DFT results

Ag5Zn6 intermetallic (Immm, #71) by r²SCAN → states at the Fermi level per eV per atom of its element (Ag 4d) 0.039, states at the Fermi level per eV per atom of its element (Zn 3d) 0.004
Ba2Sr2Sb2O (I4/mmm) by HSE → calculated least direct gap 1.07 eV, calculated band gap with spin-orbit coupling 0.84 eV, calculated least direct gap with spin-orbit coupling 0.84 eV